* amorphous In-Ga-Zn oxide (In:Ga:Zn = 2:2:1), In atom (bonded to 6 O; to 5 O without the defect; 2.73 Å from the defect) at interstitial H (charge -1; as a hydroxyl; nearest metals Zn at 2.5 Å, In at 2.7 Å, Zn at 2.7 Å, In at 3.0 Å and Ga at 3.1 Å): r²SCAN (remark: not checked against measurements; a learned potential made the glass; metals trap two of the electrons, and in HSE06 such forms are almost never as stable as charge +1; without the cell's charged background, about 0.2 eV higher per unit of positive charge; with the core hole its sign may differ) initial-state In 1s core-level binding energy shift relative to the In average in the defect-free film -0.16 eV, In 1s binding energy shift without final-state effects, relative to the same atom in the absence of the defect 0.21 eV
* otherwise bare Ge(001)-(2×1), reaction BH2* → BH* + H* (decomposition of an adsorbed fragment; the group's H moves to a surface Ge atom that is three or more bonds from its site, and its B atom bonds to a surface Ge atom that is two bonds from its site) at the two atoms of one dimer (Ge-BH2 and Ge-H), 2.56 nm² cell: r2SCAN+rVV10 (remark: this method missed its lab check on barriers; a state with two lone dangling bonds may have a lower, spin-polarized form; the surface rearranged as it relaxed) activation energy 2.00 eV, Ea,rev 1.53 eV
* amorphous SiO2 with 4.1 OH per nm², bis(ethylcyclopentadienyl)ruthenium adsorbed on a full inhibitor layer of trimethoxy(phenyl)silane (bound by SiPh(OMe)3 + H* → SiC8H11O2* + CH4O; 2.1 per nm²), less one molecule per cell,, 1.45 nm² cell: transition-state theory on ωB97M-V//r2SCAN+rVV10 (remark: not checked against measurements; one patch of a glass that a learned potential made; the reference layer relaxed to a lower form; the slab has a lower form; with estimated vibrations) Arrhenius activation energy of molecular desorption at 250 °C 0.98 eV, log10 of the first-order rate constant for molecular desorption in s⁻¹ at 150 °C 6.5, log10 of the first-order rate constant for molecular desorption in s⁻¹ at 250 °C 8.8, log10 of the first-order rate constant for molecular desorption in s⁻¹ at 350 °C 10.3
* monoclinic HfO2 [P21/c], interstitial N, net spin 0 μB at charge -1 and 1 μB at charge -2: DD-r2SCAN (remark: one charge is never the lowest (negative U)) transition level ε(-1/-2) measured from the VBM 4.80 eV, transition level ε(-1/-2) measured down from the CBM 1.78 eV
* amorphous InGaZnO4 (cooled at 270 K/ps), O atom (bonded to 2 Ga and 1 Zn at 1.83 to 1.95 Å), defect-free, quenched sample 4: LAK on r2SCAN geometries (remark: such values missed their lab check; a learned potential made the glass) nuclear quadrupole coupling constant C_Q of ¹⁷O 5.43 MHz
* gas-phase dissociative electron attachment e⁻ + FeCp(CO)2 → Fe(CO)2 + Cp⁻: r2SCAN-D4//ωB97X-D3(BJ) (remark: not checked against measurements) 0 K thermochemical threshold energy 2.77 eV
* dimolybdenum carbide [Pbcn, No. 60], r2SCAN structure, axes a < c < b: LAK + Boltzmann transport with a constant mean free path (remark: the same calculation in r2SCAN missed its lab check) single-band carrier concentration at 295 K from the absolute value of the mean RH 6.39 ×10²² cm⁻³, Hall mobility at 295 K divided by the mean free path in nm 0.917 cm² V⁻¹ s⁻¹
* gas-phase reaction La(OEt)3 → La(OEt)2 + OEt: r2SCAN-D4//PBE0-D3(BJ) (remark: not checked against measurements) ΔH_diss(298 K) of the bond 422.1 kJ/mol
* ZrCl4 adsorbed on Si(100)-(2×1), with one H on each dimer atom, coverage 0.85 per nm², intact: RPA@PBEsol//r2SCAN+rVV10 (remark: not checked against measurements) ΔE_ads (negative means binding) -0.41 eV
* the aqueous cleavage of the Si-Ge bond of SiH(GeH3)(SiH3)-GeH3 (a cluster model of SiGe) by HF2⁻, 3 further explicit waters, etchant at 1 mol/L, associative path: ωB97M-V/SMD//B3LYP-D4 (remark: this method missed its lab check; ωB97M-V's barriers for Ge and SiGe are far above those from measured etch rates) gas-phase electronic component of the free-energy barrier at 25 °C -0.8 kJ/mol, solvation part of ΔG_act (continuum model, T = 25 °C) 53.2 kJ/mol, ZPE contribution to ΔG‡ at 25 °C -9.0 kJ/mol, thermal enthalpy contribution to ΔG‡ at 25 °C 3.1 kJ/mol, entropic contribution (−TΔS‡) to the Gibbs free energy of activation at 25 °C 48.4 kJ/mol
* reaction Ru(C2H5)Cp(CO)2* + O* → Ru(cyclo[CCHCHCHCH])(C2H5)(CO)2* + OH* on Ru(0001) precovered with 7.5 O per nm², 1.59 nm² cell: harmonic transition-state theory on r2SCAN+rVV10//rev-vdW-DF2 (remark: the same calculation in rev-vdW-DF2 missed its lab check on clean surfaces' barriers; an adsorbed state may be short-lived; a lower minimum lies just before the saddle; may be too fast, as any rise to the separated fragments isn't counted) log₁₀(k1/s⁻¹), forward step, per site with θ = 1 for each adsorbed reactant, T = 200 °C 8.9, log₁₀(k1/s⁻¹), forward step, per site with θ = 1 for each adsorbed reactant, T = 300 °C 9.6, log₁₀(k1/s⁻¹), forward step, per site with θ = 1 for each adsorbed reactant, T = 400 °C 10.1
* an isolated pair of neutral Si and Kr atoms, lowest electronic state found, head-on collision, by centre-of-mass energy: scalar-relativistic CCSD(T) (remark: not checked against measurements) closest-approach distance at 1 eV 2.238 Å, closest-approach distance at 3 eV 1.945 Å, closest-approach distance at 10 eV 1.626 Å, closest-approach distance at 30 eV 1.340 Å, closest-approach distance at 100 eV 1.019 Å, closest-approach distance at 300 eV 0.737 Å
* otherwise clean Si₀.₅Ge₀.₅(001)-(2×1) coherently strained to Si (−2.0% strain), reaction CH2* → CH* + H* (decomposition of an adsorbed fragment; the group's H moves to a surface Si atom that is two bonds from its site) bridging the two atoms of one dimer (Si and Si), 2.36 nm² cell: transition-state theory on rev-vdW-DF2//r2SCAN+rVV10 (remark: r2SCAN+rVV10 missed its lab check on barriers; one random arrangement of the alloy) log10(k/s⁻¹) at 400 °C -1.2, log10(k/s⁻¹) at 600 °C 2.1, log10(k/s⁻¹) at 800 °C 4.2, log10(k/s⁻¹) at 1000 °C 5.7
* titanium trialuminide [I4/mmm, No. 139], Cl in an interstitial position (Clᵢ), D022 structure: RPBE (remark: not checked against measurements; a host atom left its site as it relaxed) relative formation energy of Cl (most stable site = 0) under extreme Al-rich conditions, at which a native defect forms at no energy cost 2.58 eV, relative formation energy of Cl (most stable site = 0) under extreme Ti-rich conditions, at which a native defect forms at no energy cost 2.63 eV, relative formation energy of Cl (most stable site = 0) at chemical potentials midway between the two limits 2.33 eV
* aqueous cleavage of the Si-Si bond of Si(OH)-Si across the dimer of a nine-atom cage cut from Si(100) and capped with H (a cluster model of silicon) by HF, 3 further explicit waters, etchant at 1 mol/L, associative path: r2SCAN-D4/SMD//B3LYP-D4 (remark: this method missed its lab check; in ωB97M-V/SMD it lies below a neighboring minimum, so is no barrier from that side) ΔG(separated reactants → TS1) for Si-F formation with 2 H transfers at 25 °C 44.1 kJ/mol
* gas-phase elimination of atomic hydrogen from V(O)H⁺ yielding VO⁺: ωB97M-V//ωB97X-D3(BJ) (remark: not checked against measurements) D(0 K) 1.56 eV
* TiN (100), bare, reaction Ru(chd)(CO)3 → C9H7O3Ru* + H* (by C-H scission, on the surface's metal atoms; Ru(chd)(CO)3 = tricarbonyl(1,3-cyclohexadiene)ruthenium) at a full inhibitor layer of bis(dimethylamino)dimethylsilane (bound by SiMe2(NMe2)2 → SiC4H12N* + C2H6N*; 1.1 per nm²), less one molecule per cell,, 1.78 nm² cell: rev-vdW-DF2//r2SCAN+rVV10 (remark: not checked against measurements; other bonds change too) final-state energy with products adsorbed, relative to reactants at infinite separation 0.01 eV
* amorphous InGaZnO_x (In/Ga/Zn molar ratio 5/1/6), Ga atom (bonded to 5 O at 1.84 to 2.12 Å), defect-free, quenched sample 1: LAK on r2SCAN geometries (remark: such values missed their lab check; a learned potential made the glass) C_Q(⁷¹Ga) -22.6 MHz
* baddeleyite (zirconia), Nb–Si defect pair (Nb_Zr–Si_Zr), charge -1, C1 symmetry, local vibrational mode: the 2nd highest of 2, mainly a stretch of O-Si: r²SCAN mode kinetic energy fraction on O at 1.65 Å from the defect's Si 0.62, fraction of the mode's kinetic energy localized on the defect's Si atom 0.26, mode kinetic energy fraction on O at 1.70 Å from the defect's Si 0.04
* decomposition of surface-bound CH₃CHCH₂ to surface-bound CH₃CCH₂ and hydrogen adatom on Co(0001): optB88-vdW//rev-vdW-DF2 (remark: not checked against measurements) reaction energy for separately adsorbed reactants and products 0.15 eV
* gas-phase dissociative electron attachment e⁻ + BF3(OMe2) → BF2(OMe2)⁻ (as loosely held pieces) + F: CCSD(T)//ωB97X-D3(BJ) (remark: not checked against measurements) 0 K thermochemical threshold energy 6.54 eV
* alpha-GeSe [Pnma], interstitial C: DD-RSH-CAM (remark: a lower state may be missing; not converged with the cell's size; this method missed its lab check) transition level ε(0/-2) measured from the VBM 0.55 eV, transition level ε(0/-2) measured down from the CBM 0.74 eV
* AlMe2Cl adsorbed on W(110), with half a layer of O in threefold hollows (2×1), coverage 0.88 per nm², intact: r2SCAN+rVV10 (remark: not checked against measurements; at best metastable, as a reacted form is lower in r2SCAN+rVV10) adsorption energy relative to half a free dimethylaluminium chloride molecule, [AlMe2Cl]2 -1.19 eV
* clean RuAl(110) slab, O atom (in C5MoO5; bonded to C and Mo) of reacted Mo(CO)6 (split into C5MoO5 (on Al and Ru) and CO (on Al and Ru)), coverage 1.00 per nm²: PBEsol ΔSCF on r2SCAN+rVV10 geometries (remark: not checked against measurements; other products may be lower) O 1s binding energy plus the adsorbate-free surface's work function, minus the 1s binding energy of O bonded to C in gaseous hexacarbonylmolybdenum -3.85 eV
* electron-attachment-induced cleavage of vapor-phase C₆F₁₄ into neutral CF₃CFCF₂CF₂CF₂CF₃ and the atomic fluorine anion, parent molecule: perfluorohexane: B2GP-PLYP-D3(BJ)//ωB97X-D3(BJ) (remark: not checked against measurements) 0 K thermochemical threshold energy 1.43 eV
* overlayer of CH₃O on Si-terminated TiSi(210) (b < c < a setting), 0.97 nm² cell: optB88-vdW//rev-vdW-DF2 (remark: not checked against measurements; the surface itself rearranges; at best metastable in rev-vdW-DF2) adlayer energy of formation normalized per adsorbate, 12.3 adsorbates per nm², reference gases CH₄, H₂O and H₂ 0.49 eV
* reaction MnOBr₂(g) + e⁻ → MnOBr⁻(g) + Br(g): PBE0-D3(BJ)//ωB97X-D3(BJ) (remark: not checked against measurements) 0 K thermochemical threshold energy -0.39 eV
* hydroxylated wurtzite ZnO(0001) (5.6 bridging OH nm⁻²), reaction O-H* + SnMe4 → O-SnMe3* + CH4 (first ligand exchange), 1.08 nm² cell: ωB97M-V//r2SCAN+rVV10 (remark: r2SCAN+rVV10 missed its lab check on barriers; the polar slab has an unscreened field) activation energy from the adsorbed state 0.76 eV, saddle-point energy relative to the separated reactants 0.13 eV, reverse activation barrier measured from the adsorbed final state 1.31 eV, overall kinetic barrier for reaction and desorption (largest cumulative climb between any state and a later one) 0.76 eV
* HCHO adsorbate on the Al/Co-terminated CoAl(110) facet: RPBE//rev-vdW-DF2 (remark: the same calculation in rev-vdW-DF2 missed its lab check) binding energy to the surface (negative if bound) -0.89 eV, formation energy relative to CH₄(g), H₂O(g) and H₂(g) 1.47 eV
* rock-salt TaC [Fm-3m], Cl on C's site: PBEsol (remark: not checked against measurements) Ω_rel 11.1 Å³, slope of the defect formation energy versus biaxial strain in the (001) plane (tensile positive) -397 meV/%, dE_f/dε (uniaxial stress ∥ [100], tensile ε > 0) -171 meV/%
* the aqueous cleavage of the In-P bond of In(OH)2(H2O)-PH2 (a cluster model of InP) by water (helped by NH3), 3 further explicit waters, etchant at 1 mol/L, hydrolysis: LC-ωPBE-D3(BJ)/SMD//B3LYP-D4 (remark: this method missed its lab check; includes the metal's uptake of water; the metal may hold too few waters) Gibbs free energy of the reactant complex relative to the separated reactants at 25 °C -12.5 kJ/mol, Gibbs free energy change from the isolated reactants to the first transition state, which involves hydrogen transfer, at 25 °C 71.1 kJ/mol, ΔG(intermediate) vs. separated reactants (bond intact, no new ligand on the metal except H2O, 25 °C) 21.6 kJ/mol, Gibbs free energy of the product complex relative to the separated reactants at 25 °C 15.5 kJ/mol
* aqueous cleavage of the Si-O bond of Si(OH)3-OH by HF with H3PO4, 3 further explicit waters, etchant at 1 mol/L, its parts already together, associative path: PBE0-D3(BJ)/SMD//B3LYP-D4 (remark: this method missed its lab check; in ωB97M-V/SMD it lies below a neighboring minimum, so is no barrier from that side) free energy of the hydrogen-transfer transition state TS2 with respect to the isolated reactants at 25 °C 23.7 kJ/mol